C15 ZrCr2: theory against experiment

Lattice constant a. Calculations give 7.209 Å with BLYP, 7.082 Å with vdW-DF3-opt2, 7.085 Å with MS2, 7.084 Å with OFR2, 7.113 Å with optB88-vdW, 7.136 Å with DFT (PBE), 7.093 Å with r2SCAN meta-GGA, 7.034 Å with revPBE+D3, 6.986 Å with DFT-LDA, 7.091 Å with rev-vdW-DF2, 7.075 Å with revTPSS, 7.051 Å with DFT (PBEsol), 7.254 Å with vdW-DF2 and 7.086 Å with optB86b-vdW. In the lab it is 7.207 Å (C15 Cu2Mg type, high-temperature phase), 7.193 Å (MgCu2 type) and 7.205 Å (C15).